First-principles data

compound, case, functional, effective coordination number of N, mean bond length of N [Å]
"Al0.75Sc0.25N, layered hexagonal, buckling suppressed by constraint, Y dopant on 8.33% of cation sites", "film constrained in plane to the (0001) net of the wurtzite phase, equibiaxial strain +1%, alloy modeled by one Al32Sc12Y4N48 SQS", r²SCAN+rVV10, 3.7, 1.934
B3-type GaN with cation-site occupancies of 4.17% Mg and 4.17% Zr, "fully relaxed, single Ga44Mg2Zr2N48 SQS", r²SCAN+rVV10, 4.0, 1.955
wurtzite GaN with Zn on 12.5% of the cation sites and Si on 12.5% of the cation sites, "stress-free, one quasi-random Ga36Zn6Si6N48 cell", r²SCAN+rVV10, 3.8, 1.911
rs-GaN with 12.5 cation% Li and 12.5 cation% Nb, "fully relaxed, single Ga36Li6Nb6N48 SQS", r²SCAN+rVV10, 5.6, 2.108